Q: What does r²SCAN give for an O atom (bonded to 1 In, 1 Ga and 1 Zn; 2.85 Å from the defect) at an O vacancy holding one H (charge +1; as H on metal; the missing O was bonded to 2 In and 2 Zn; nearest metals Zn at 1.8 Å, Zn at 1.8 Å, In at 2.6 Å, In at 2.7 Å and Ga at 2.8 Å) in amorphous InGaZnO4 cooled from the melt at 270 K/ps (remark: such values missed their lab check; a learned potential made the glass; the sign means little, as η is near 1)?
A: The quadrupole coupling C_Q of ¹⁷O is -5.56 MHz and the field-gradient asymmetry η is 0.92.